crystal  space group  system  theory  remark  result
AlH(CH3)2 on the Al/Rh-terminated (110) surface of RhAl at an initial PF3 coverage of 3.0 nm⁻²  -  slab cell with a surface area of 1.01 nm²  RPBE//rev-vdW-DF2  the same calculation in rev-vdW-DF2 missed its lab check on clean surfaces  adsorption energy E_ads (negative = bound) -1.08 eV
unsupported (001) nanosheet of 3 cation layers taken from the Pbcn polymorph of SnO2 (isostructural with α-PbO2)  -  4.7 x 5.7 x 5.2 Å reference cell for hkl, uncovered surfaces  r2SCAN+rVV10  not checked against measurements  in-plane polar displacement of cations relative to anions at the film centre (magnitude) 0.053 Å; magnitude of the out-of-plane cation–anion polar displacement at the film center 0.000 Å
wurtzite AlN  P63mc  C on N's site next to Sc on Al's site, in its lowest form at each charge  HSE06  the pair may not be bound; not checked against measurements  ΔE_form at ε_vol = -1.5% (hydrostatic), q = -1, E_F at VBM 217 meV; ΔE_form at ε_vol = +1.5% (hydrostatic), q = -1, E_F at VBM -213 meV; formation energy at -2% (001) biaxial strain relative to the unstrained crystal, charge state -1, Fermi level at the valence band maximum 800 meV; formation energy at +2% (001) biaxial strain relative to the unstrained crystal, charge state -1, Fermi level at the valence band maximum -810 meV; E_form(ε = -1%) − E_form(ε = 0), uniaxial σ ∥ [100], q = -1, E_F = E_V, lowest-energy orientation 145 meV; E_form(ε = +1%) − E_form(ε = 0), uniaxial σ ∥ [100], q = -1, E_F = E_V, lowest-energy orientation -148 meV
o-hafnium oxide  Pca21, No. 29  La_Hf-La_Hf complex, charge -1, spin 1/2, about C1 symmetry, nucleus: La with 8 O at 2.22 to 3.01 Å, part of the defect, 6.37 Å from the atom with the most spin  HSE06  this charge is never the stable one; the defect's images may have set the spin's place; the electron may be partly the host's own; the isotropic part lacks core polarization  eigenvalue of the ¹³⁹La hyperfine interaction tensor with the smallest absolute value -0.36 MHz; lanthanum-139 principal hyperfine constant A_2 (second largest in magnitude) -0.73 MHz; principal ¹³⁹La hyperfine coupling of largest magnitude -0.86 MHz
ZnO (zinc oxide)  -  Pb_Zn, M_tot = 0 μ_B at q = +2, M_tot = 1 μ_B at q = +1  r2SCAN  from an extrapolated curve; such barriers missed their lab check, and real ones can be far lower  height of the crossing point above the initial-state minimum in the configuration coordinate diagram, electron capture at q = +2 0.08 eV
Si(110), with one H on each top Si atom  -  etch step (*Si)Si(OH)3 + H2O(g) + NH3(g) → *SiH + NH3(g) + Si(OH)4(g) (H2O breaking the last Si-Si back bond, with NH3 as the proton's relay; once the site has reacted with 2 H2O), 1.25 nm² cell  HSE06-D3(BJ)//r2SCAN+rVV10  not checked against measurements  energy of co-adsorption of both molecules prior to reaction (exothermic negative) -1.04 eV
WC (tungsten carbide)  P-6m2, No. 187  Rh in solid solution, chemical potentials bounded by the elemental phases or spontaneous vacancy formation, competing compounds not considered  PBEsol on r2SCAN geometries  not checked against measurements  equilibrium interstitial diffusion activation energy Q in the W-rich limit, measured from its lowest-energy site 9.45 eV; equilibrium interstitial diffusion activation energy Q in the C-rich limit, measured from its lowest-energy site 9.94 eV
amorphous In-Ga-Zn oxide (In:Ga:Zn = 4:2:3)  -  In atom (bonded to 6 O; 3.94 Å from the defect) at an O vacancy with one H 3.5 Å away (charge -1; as H on metal; the missing O was bonded to 3 In and 1 Zn; the metals nearest to the vacant site are In at 1.9 Å, In at 2.2 Å, In at 2.2 Å, In at 2.4 Å and Zn at 2.9 Å)  HSE06 on r2SCAN geometries  such values missed their lab check, which had only other elements; a learned potential made the glass; it may ionize in a larger cell; metals trap two of the electrons, and in HSE06 such forms are almost never as stable as charge +1  quadrupole coupling constant C_Q of ¹¹⁵In -228 MHz
Al(N(CH3)2)3 adsorbed on Al-terminated RuAl(100) precovered with 6.2 CO per nm²  -  slab cell with a surface area of 1.61 nm²  optB88-vdW//rev-vdW-DF2  the same calculation in rev-vdW-DF2 missed its lab check on clean surfaces; an adsorbed state may be short-lived  adsorption energy E_ads (negative = bound) -0.97 eV
polar orthorhombic Hf0.5Zr0.5O2 (space group Pca2_1) with 6.25% of the cations replaced by Al and 3.12% of the anions replaced by H  -  all stresses relaxed to zero, one SQS model Hf15Zr15Al2O62H2, homogeneous (not domain-wall) switching with polar and spacer layers swapped  r2SCAN+rVV10  -  mean distance moved by the anions relative to the cations 0.486 Å; path-averaged Z* per anion -1.92 e
surface obtained by adding 7.6 S atoms per nm² to bare Mo(100)  -  recoil ejection of S from the surface, outward normal impulse on an outermost sulfur atom bound to the surface via 5 molybdenum neighbors, recoil energy 5.938 eV, one trajectory in a 0.79 nm² simulation cell at 0 K  r2SCAN molecular dynamics  -  F_restoring on S at t = 9 fs 2.65 eV/Å; F_restoring on S at t = 19.42 fs 3.24 eV/Å; F_restoring on S at t = 32.62 fs 2.70 eV/Å; F_restoring on S at t = 47.56 fs 1.36 eV/Å; F_restoring on S at t = 71.45 fs 0.59 eV/Å; F_restoring on S at t = 101.17 fs 0.25 eV/Å
HfZrO4  Pc  Ga on Hf's site next to Sr on Hf's site, polar orthorhombic phase, Hf and Zr in alternate (001) planes, charge -3, atom: Ga with 5 O at 1.89 to 2.28 Å, part of the defect  r2SCAN  -  ground-state Bader charge of Ga 1.95 e
Ti (titanium)  P63/mmc, No. 194  Zr substituting for Ti at the unstable stacking fault for 1/3[-12-10] slip on (10-10)  PBEsol on r2SCAN geometries  not checked against measurements  segregation energy at the site closest to the fault plane (negative = bound) -0.208 eV
MgAl2O4 spinel  Fd-3m  Pt on Mg's site  r2SCAN with HSE06 band edges  spin-orbit coupling matters here, and is left out; less sure for a partly filled d or f shell; an unsure finite-size correction; the host's gap may be too narrow  (3+/2+) charge transition level above the VBM 0.84 eV; (3+/2+) charge transition level below the CBM 6.34 eV
otherwise clean Ge(001)-2x1 strained in plane by −1.5%  -  reaction BH2* → BH* + H* (decomposition of an adsorbed fragment; the group's H moves to a surface Ge atom that is three or more bonds from its site, and its B atom bonds to a surface Ge atom that is two bonds from its site) at the two atoms of one dimer (Ge-BH2 and Ge-H), in-plane supercell area 2.48 nm²  r2SCAN+rVV10  this method missed its lab check on barriers; a state with two lone dangling bonds may have a lower, spin-polarized form; the surface rearranged as it relaxed  reverse activation energy 1.54 eV
W_Zn + H near the interface of amorphous Al2O3 on amorphous InGaZn4O7  -  6.9 Å from interface 1 on the amorphous InGaZn4O7 side  TASK  one site in one model; the glass itself may hold the carrier; a lower state of another sort isn't counted; not checked against measurements  (+4/+3) charge transition level above the a-InGaZn4O7 VBM 1.64 eV
SiH2I2 adsorbate on a clean GaAs(110) substrate  -  coverage 0.74 per nm², reacted: split into SiH2I (on As) and I (on Ga), 1 I-Si bond opened  RPBE-D3//r2SCAN+rVV10  the same calculation in r2SCAN+rVV10 missed its lab check; other products may be lower  adsorption energy with surface reaction, referenced to the gas-phase molecule (exothermic negative) -1.57 eV
amorphous In-Ga-Zn oxide (In:Ga:Zn = 4:1:1)  -  In atom (bonded to 6 O; to 5 O without the defect; 3.92 Å from the defect) at an O vacancy holding one H (charge -1; as H on metal; the missing O was bonded to 4 In; nearest metals In at 1.9 Å, In at 1.9 Å, In at 2.2 Å, In at 2.7 Å and In at 3.9 Å)  HSE06 on r2SCAN geometries  such values missed their lab check, which had only other elements; a learned potential made the glass; it may ionize in a larger cell; metals trap two of the electrons, and in HSE06 such forms are almost never as stable as charge +1  quadrupole coupling constant C_Q of ¹¹⁵In -205 MHz
an O vacancy with added N near the interface of amorphous SiO2 on amorphous InGaZnO4  -  6.3 Å into the amorphous InGaZnO4 from interface 2  HISS  one site in one model; an unsure charge correction; a lower structure may be missing; includes a wider rearrangement of the stack; its depth differs with its charge; not checked against measurements  E_bind of N (isolated-atom reference, positive = stable against loss of the atom), E_F at the amorphous InGaZnO4 VBM 9.30 eV; E_b(N) at E_F = midgap of a-InGaZnO4 (vs. free N atom, E_b > 0 means bound) 3.97 eV
gas-phase dissociative ionization e⁻ + LaH(NMe2)2 → La(NMe2)2⁺ + H + 2 e⁻  -  -  r2SCAN-D4//ωB97X-D3(BJ)  not checked against measurements  thermodynamic threshold (T = 0 K) 7.41 eV
hydroxyl-terminated α-Al2O3(0001), 15.3 bridging OH per nm²  -  reaction O-AlMeCl* + O3 → O-AlCl(OOOMe)* (oxidant's insertion; following O-H* + AlMe2Cl → O-AlMeCl* + CH4; the grafted Al is bonded to one O and two OH of the surface), in-plane supercell area 1.37 nm²  transition-state theory on r2SCAN+rVV10  not checked against measurements; a barrierless path may exist; a higher saddle may lie on the way; its electronic state is in doubt; one determinant describes ozone poorly; the saddle covers only a later part of the step  log k (base 10, s⁻¹) relative to the beginning of the reaction pathway, T = 100 °C 9.8; log k (base 10, s⁻¹) relative to the beginning of the reaction pathway, T = 200 °C 10.2; log k (base 10, s⁻¹) relative to the beginning of the reaction pathway, T = 300 °C 10.4; log k (base 10, s⁻¹) relative to the beginning of the reaction pathway, T = 400 °C 10.6
F on O's site in amorphous Ga-Zn oxide (Ga:Zn = 1:1)  -  charge +1, as a fluoride ion, with F bonded to Zn at 1.97 Å, Ga at 2.06 Å, Zn at 2.20 Å  r2SCAN  a learned potential made the glass  highest harmonic vibrational frequency of the defect atoms (host fixed) 433 cm^-1; QTAIM charge of that F atom -0.80 e
A-type lanthanum oxide  -  Hf_La-Y_La complex, charge +1, on the O site with 4 La at 2.37 to 2.45 Å, atom: Hf with 6 O at 2.10 to 2.17 Å, part of the defect  PBEsol ΔSCF on r2SCAN geometries  such values missed their lab check, which had only other elements; the frozen core may make Hf's shifts 10 to 20% too large  Hf 4f binding energy minus that of hafnium substituting for lanthanum in charge state +1 -0.03 eV
fcc Cu Σ5(310)[001] symmetric tilt grain boundary with substitutional W  -  40-site bicrystal, 3.6 Å wide at its narrowest, GBs every 12 Å, one W atom per 0.20 nm² of GB, strained along the GB normal at 0 K with lateral lattice constants fixed, ε = 0 at the pristine bicrystal length, positive = tensile  PBEsol  -  σ_nn(ε = 18%) 22.0 GPa; σ_nn(ε = 21%) 23.1 GPa; σ_nn(ε = 22.5%) 23.5 GPa